First-principles data

## rutile cell of 16 TiO2 formula units with substitution of 1 Zn for Ti and 2 F for O, energetically most favorable arrangement found, stress-free monoclinic cell (Cm), referred to ideal rutile axes with a ≤ b
DFT (PBEsol) results
remark: the same calculation in PBEsol on the r2SCAN+rVV10 structure missed its lab check
aa component of the electronic dielectric tensor: 6.70
clamped-ion permittivity along the b axis: 6.70
high-frequency dielectric constant along c: 8.06

## perovskite-phase SrZrO3 with Y occupying 1 of the Zr sites and F occupying 1 of the O sites in 8 formula units, stress-free P1 cell, most stable ordering found, pseudocubic frame with a ≤ b ≤ c
DFT (PBEsol) results
remark: the same calculation in PBEsol on the r2SCAN+rVV10 structure missed its lab check
aa component of the electronic dielectric tensor: 4.42
clamped-ion permittivity along the b axis: 4.53
high-frequency dielectric constant along c: 4.53